otherwise H-saturated Si(110), reaction GeH3* + H* → GeH2* + H2(g) (elimination from an adsorbed fragment; the group's H leaves with the other site's H) at two bonded surface atoms (Si-GeH3 and Si-H), 1.25 nm² simulation cell | HSE06-D3(BJ)//r²SCAN+rVV10 (remark: not checked against measurements; the path's product lies well above the lowest) | ΔE to the non-interacting products (reaction energy) 2.41 eV | reaction energy to the adsorbed products, before desorption 2.29 eV | desorption energy of the gaseous product 0.11 eV
the reaction SiClF* → SiCl* + F* on Si-terminated PtSi(011) (axes b < a < c) | RPBE//rev-vdW-DF2 (remark: not checked against measurements) | reaction energy with each species adsorbed separately -0.42 eV